O3-sodium cobalt oxide was studied in PET-OMAD-S (machine-learned potential), where its elastic Debye temperature equals 643.0 K.